Calculated properties

formula	symmetry	system	theory	remark	result
Cd1 Mg1 Te4 Zn2	P3m1	1/1 SL	PET-OMAD-S (machine-learned potential)	-	elastic modulus C44 13.84 GPa
Au1 Ba1 Bi1	P6₃/mmc	-	PBE	-	elastic modulus C44 18.06 GPa; Poisson's ratio (Hill) 0.271; polycrystalline P-wave velocity 2.753 km/s; v_t (polycrystal) 1.544 km/s; θ_D^el 158.0 K
Br1 P1 Zn2	P3m1	-	PET-OMat-S+D3(BJ) (machine-learned potential)	-	elastic modulus C44 3.35 GPa; highest Gamma-point phonon wavenumber of the calculated cell 352.6 cm⁻¹
Co1 Fe1 Ni1 Pt1	P4/mmm	-	PET-OMat-S (machine-learned potential)	-	elastic modulus C44 132.5 GPa; Poisson's ratio (Hill) 0.291; polycrystalline P-wave velocity 5.015 km/s; v_t (polycrystal) 2.723 km/s; θ_D^el 390.9 K
Mo1 N2 Zr1	P-6m2	-	PET-MAD-S 1.6 (machine-learned potential)	-	elastic modulus C44 145.2 GPa; highest Gamma-point phonon wavenumber of the calculated cell 591.6 cm⁻¹; Poisson's ratio (Hill) 0.218; polycrystalline P-wave velocity 7.197 km/s; v_t (polycrystal) 4.321 km/s; θ_D^el 637.7 K
S2 Se1 Te1 Zn4	P-4m2	1/1 SL	PET-OMAD-S+D3(BJ) (machine-learned potential)	-	elastic modulus C44 38.37 GPa; Poisson's ratio (Hill) 0.318; polycrystalline P-wave velocity 4.584 km/s; v_t (polycrystal) 2.370 km/s; θ_D^el 284.8 K
Hg1 S1 Se1 Zn1	R3m	1/1 SL	MACE-MPA-0 (machine-learned potential)	-	elastic modulus C44 15.21 GPa; highest Gamma-point phonon wavenumber of the calculated cell 247.2 cm⁻¹; Poisson's ratio (Hill) 0.340; polycrystalline P-wave velocity 3.410 km/s; v_t (polycrystal) 1.679 km/s; θ_D^el 191.6 K
C2 Hf1 Ti1	P-6m2	-	MACE-MPA-0 (machine-learned potential)	doubtful: it relaxed to a cell whose proportions differ from the given one's by over 8%	elastic modulus C44 120.5 GPa; highest Gamma-point phonon wavenumber of the calculated cell 594.4 cm⁻¹; Poisson's ratio (Hill) 0.254; polycrystalline P-wave velocity 6.741 km/s; v_t (polycrystal) 3.871 km/s; θ_D^el 567.0 K
C1 N1 Nb1 Ta1	P-6m2	2/2 SL	PET-MAD-S 1.6 (machine-learned potential)	-	elastic modulus C44 85.68 GPa
Al1 As2 Ga1 In2 Sb2	P-4m2	4/4 SL	PET-MAD-S 1.6 (machine-learned potential)	-	elastic modulus C44 35.29 GPa; Poisson's ratio (Hill) 0.278; Vickers hardness H_V from an empirical formula 4.137 GPa; polycrystalline P-wave velocity 4.135 km/s; v_t (polycrystal) 2.292 km/s; θ_D^el 248.4 K
Bi1 Pt2 Sn1	P-6m2	-	PET-OMAD-S (machine-learned potential)	-	elastic modulus C44 37.33 GPa; highest Gamma-point phonon wavenumber of the calculated cell 178.7 cm⁻¹
As1 Ga4 In2 P1 Sb4	P3m1	1/1 SL	PET-MAD-S 1.6 (machine-learned potential)	-	elastic modulus C44 26.36 GPa